Formula, Case, Method, Shortest bond length between an N atom of the adsorbate and an Ir atom of the surface [Å]
"HNEt2 adsorbed on Ir(111), with a quarter layer of O in fcc hollows (2×2)", "adsorbed as the whole molecule, 0.98 per square nanometre", rev-vdW-DF2, 2.25